First-principles data

- ZrPdCu2 (space group Pmmn, no. 59): r2SCAN elastic constant (C44) 64.6 GPa, elastic constant (C55) 17.4 GPa, elastic constant (C66) 38.8 GPa
- Zn3Cr4(PO4)6 (space group P-1): r²SCAN+U volume 11 Å³/atom
- Cs2Pb2Se3 (space group C2/c, no. 15): r²SCAN+rVV10 band centre from the valence band top (filled shells, Se 4p) -1.76 eV
- MgNiRhZn (space group F-43m, no. 216): r2SCAN states at the Fermi level 0.41 per eV per atom